With HSE06 on r2SCAN geometries, we obtain for copper interstitial at the 30° Shockley partial in elemental silicon (Si) (Fd-3m, cubic) (Burgers vector 1/6⟨112⟩, line along ⟨110⟩, glide plane (111), core structure: glide set, with its core atoms paired along the line, one defect per 15.4 Å of line) (remark: the same calculation in r2SCAN missed its lab check) a segregation energy to the dislocation with E_F at VBM + 0.16 eV, sign chosen so that positive means attraction of 0.32 eV and a segregation energy to the dislocation with E_F at VBM + 1.11 eV, sign chosen so that positive means attraction of 0.61 eV.

Calculations on B substituting for C at an a-type threading edge dislocation (TED) in carborundum (SiC) (P63mc, hexagonal) (4H polytype, b = 1/3⟨11-20⟩, line direction [0001], slip plane (1-100), lowest-energy core found, defect spacing 10.1 Å along the line) with HSE06 on r2SCAN geometries (remark: the same calculation in r2SCAN missed its lab check in Si; may not be converged with the cell's size; a better reconstructed core would probably bind less) yield a dislocation binding energy with the Fermi level at the middle of the band gap, positive if attractive, defect charge -1 in the bulk and 0 at the dislocation core of 3.42 eV, a dislocation binding energy of the defect with charge 0, positive if attractive of 4.41 eV and a dislocation binding energy of the defect with charge -1, positive if attractive of 2.83 eV.